DFT results

| crystal | system | method | remark | ⟨Sb–I⟩ [angstrom] | closest intermolecular I···Sb contact [angstrom] | intermolecular d_min(Sb···Sb) [angstrom] | intermolecular d_min(I···I) [angstrom] |
|---|---|---|---|---|---|---|---|
| SbI3 in solid form | molecular solid crystallizing in R-3, primitive cell containing 2 formula units | rev-vdW-DF2 | the crystal's bond lengths may be wrong, to judge by measurements | 3.030 | 3.07 | 4.31 | 4.17 |